DFT (r2SCAN) run on orthorhombic SrP8N14 in Cmcm finished: relative change in cell parameter a (%) for a relative volume change of 1% = 0.26, percentage b-axis strain at 1% volumetric strain = 0.28, % change in c per 1% change in cell volume = 0.46